First-principles data

V2O5·3H2O in No. 5
functional: r2SCAN+rVV10
magnetic moment per atom: 0.0 Bohr magnetons per atom

yttrium sesquioxide (Y2O3) in No. 167
functional: r²SCAN
magnetic moment per atom: 0.0 Bohr magnetons per atom

Ta2Hf2N5 in No. 12
functional: r²SCAN
magnetic moment per atom: 0.0 Bohr magnetons per atom

Nb2Si in No. 180
functional: PBEsol
magnetic moment per atom: 0.0 Bohr magnetons per atom

Cs4In5TaSe12 in I-42m
functional: HSE06
magnetic moment per atom: 0.0 Bohr magnetons per atom

Sc3CsO5 in No. 187
functional: r2SCAN+rVV10
magnetic moment per atom: 0.0 Bohr magnetons per atom

HgAg2GeSe2S2 in No. 5
functional: r2SCAN+rVV10
magnetic moment per atom: 0.0 Bohr magnetons per atom

6H-BaGeO3 in P63/mmc
functional: r²SCAN
magnetic moment per atom: 0.0 Bohr magnetons per atom

Co7La2 in No. 166
functional: r²SCAN
magnetic moment per atom: 1.1 Bohr magnetons per atom
measured: Co7La2 (P63/mmc): saturation moment per atom = 0.733 μB

Bi2Mg2Ba in No. 139
functional: r2SCAN+rVV10
magnetic moment per atom: 0.0 Bohr magnetons per atom

Pd2Ta2C in No. 164
functional: r²SCAN
magnetic moment per atom: 0.0 Bohr magnetons per atom

Mo7Hf in No. 12
functional: r²SCAN
magnetic moment per atom: 0.0 Bohr magnetons per atom

MnFeMoSb2(PO4)6 in R3
functional: r2SCAN+U
remark: the magnetic order is undecided
magnetic moment per atom: 0.1 Bohr magnetons per atom

ThSc8N9 in No. 139
functional: PBEsol
magnetic moment per atom: 0.0 Bohr magnetons per atom

MgSe in P63/mmc
functional: rev-vdW-DF2
magnetic moment per atom: 0.0 Bohr magnetons per atom

Ti2HfO6 in No. 141
functional: r2SCAN+rVV10
magnetic moment per atom: 0.0 Bohr magnetons per atom

La2Sr29O32 in No. 65
functional: r²SCAN
magnetic moment per atom: 0.0 Bohr magnetons per atom

RaO2 in No. 139
functional: r2SCAN+rVV10
magnetic moment per atom: 0.0 Bohr magnetons per atom

LiNa2Sb in No. 194
functional: r2SCAN+rVV10
magnetic moment per atom: 0.0 Bohr magnetons per atom

Cd4Se3S in Pmn21
functional: r2SCAN+rVV10
magnetic moment per atom: 0.0 Bohr magnetons per atom

Nb7Ni3O20 in No. 65
functional: r²SCAN
remark: the magnetic order is undecided
magnetic moment per atom: 0.2 Bohr magnetons per atom

SnThLiP3 in No. 164
functional: r2SCAN+rVV10
magnetic moment per atom: 0.0 Bohr magnetons per atom

pyrochlore Pt2Nd2O7
functional: r²SCAN
remark: 4f moments left out
magnetic moment per atom: 0.0 Bohr magnetons per atom

Cs5Cd4As2Te2Br3 in P4/mmm
functional: r²SCAN
magnetic moment per atom: 0.0 Bohr magnetons per atom

Pa2GeO6 in No. 8
functional: r²SCAN
magnetic moment per atom: 0.0 Bohr magnetons per atom

YScGe3 in P63/mmc
functional: r²SCAN
remark: the magnetic order is undecided
magnetic moment per atom: 0.1 Bohr magnetons per atom

AgAuSc2O4 in Pmmn
functional: r²SCAN
magnetic moment per atom: 0.0 Bohr magnetons per atom

Zr9S2 in I41/amd
functional: r²SCAN
magnetic moment per atom: 0.0 Bohr magnetons per atom

Zn41Hf4Sc18 in No. 1
functional: r²SCAN
magnetic moment per atom: 0.0 Bohr magnetons per atom

PdBi3Ge2O11 in No. 48
functional: r²SCAN
remark: the magnetic order is undecided
magnetic moment per atom: 0.0 Bohr magnetons per atom

RuSc3Br4 in No. 87
functional: r2SCAN+rVV10
remark: the magnetic order is undecided
magnetic moment per atom: 0.0 Bohr magnetons per atom

TiHfGe2AsTe in No. 129
functional: r2SCAN+rVV10
magnetic moment per atom: 0.0 Bohr magnetons per atom